Calculated properties

r2SCAN with HSE06 band edges run on SrGaTaO5 (space group #15), Fe_Ta center finished: classical barrier for nonradiative electron capture in the -1 charge state = 0.56 eV
r2SCAN+rVV10 run on trigonal La2O3(0001) grown on Si(111) finished: work of interfacial separation = 1.08 J/m², interface dipole potential step ΔV = -1.95 eV
r2SCAN+rVV10 shifted to the HSE06 gap run on Cs8Br4Cl3 (space group #12) finished: calculated blueshift of the absorption onset from the bandgap = 0.20 eV, energy at which direct absorption first reaches 10 per micrometre = 1.59 eV, direct optical absorption coefficient α at λ = 589 nm = 3.9 per μm, maximum theoretical PV efficiency for a 0.5-micrometer-thick absorber (direct absorption only) = 13.4 %
r2SCAN meta-GGA run on Sm2Cu2In (space group P4/mbm) finished: formation energy per atom = -0.41 eV/atom
r2SCAN + SOC run on CoTa2S5 (space group #63) finished: magnetocrystalline anisotropy coefficient = 0.34 MJ/m³, magneto-crystalline anisotropy energy E_MCA = 0.33 meV per magnetic atom
r2SCAN + SOC run on CaMnFeGe2 (space group #119) finished: magnetocrystalline anisotropy coefficient = 0.51 MJ/m³, magneto-crystalline anisotropy energy E_MCA = 0.14 meV per magnetic atom
r2SCAN + SOC run on CsMnCl3·2H2O (space group Pcca) finished: m_orb(Mn) for M ∥ b = 0.004 μB, Mn orbital magnetic moment (spin quantization axis along c) = 0.004 μB
r2SCAN+rVV10 run on C2H12Br4HgN2O (space group #11) finished: abs(CQ) for Hg = 133 MHz, Hg NQR frequency ν_NQR (highest line) = 72.5 MHz
r2SCAN+rVV10 shifted to the HSE06 gap run on ordered HfI1.5Br1.5 (space group #189) finished: refractive index at 589 nm = 1.69
r2SCAN meta-GGA run on Zn4B6O12Se (space group #217), temp. 300 K finished: 50% thermal conductivity accumulation frequency at 100 nm grain size = 104 cm-1, 90% thermal conductivity accumulation frequency at 100 nm grain size = 598 cm-1
r2SCAN meta-GGA run on V14MoAl (space group P4/mmm) finished: stiffness matrix element C13 = 92.5 GPa
r2SCAN + SOC run on MnNi5 (space group P4/mmm) finished: Mn orbital magnetic moment (spin quantization axis along c) = 0.012 μB, orbital moment per Mn atom (M ∥ a) = 0.016 μB
r2SCAN with HSE06 band edges run on Al4TiO8 (space group #12), vanadium incorporated on the Ti sublattice, at the allowed chemical potentials that minimize its formation energy finished: energy of formation for net charge 0 with the electron chemical potential at the VBM = -0.03 eV
r2SCAN+rVV10 run on TaP(001) grown on LaCuO3(01-12) (remark: the work of separation and contact potential missed their lab checks) finished: work of interfacial separation = 5.69 J/m², contact potential difference V_CPD = -1.88 eV
r2SCAN with HSE06's shift run on Sb–Te–Se glass (16 at.% Sb, 44 at.% Te and 40 at.% Se) finished: calculated Tauc bandgap Eg = 0.873 eV, refractive index at 1550 nm = 3.790
r2SCAN+rVV10 run on ZrSi2(010) grown on Zr3GeO8(001) finished: interface dipole potential step ΔV = 1.15 eV